* SnZrO<sub>4</sub> (Cmmm): G0W0 from r²SCAN offset of the lowest direct bandgap above the fundamental bandgap in one-shot GW before excitonic corrections 0.00 eV